First-principles data

La₃Rh₉B₂Sb (P3̄m1, #164), Cl_B, 1/4 substitution by OFR2 -> density of states within about 0.4 eV of the Fermi level 0.649 states/eV per atom